Computed values

GdAgSe2 in I4_1md, no. 109, (100) slab, top layer GdAgSe2, then GdAgSe2, from the bulk band edges; r2SCAN+rVV10; ionization energy 4.18 eV